Computed values

RPBE//r²SCAN+rVV10 run on GaN(10-10) surface with one NH2 on every surface Ga atom and one H on every surface N atom, etch step *Ga + *NH + HF(g) + H2O(g) → *Ga-F + *NH-H + H2O(g) (HF splitting its H-F bond over Ga and NH, with H2O as the proton's relay), 0.99 nm² cell (remark: not checked against measurements; a better way to the gas may need less) finished: desorption energy of the gas-phase product = 0.40 eV
r²SCAN+rVV10 run on (10-10)-oriented LaCl3 surface, reaction La* + N2H4(g) → La(N2H4)* at a top La atom (originally bonded to 8 Cl), 1.96 nm² cell (remark: not checked against measurements) finished: reaction energy of ligand uptake = -1.28 eV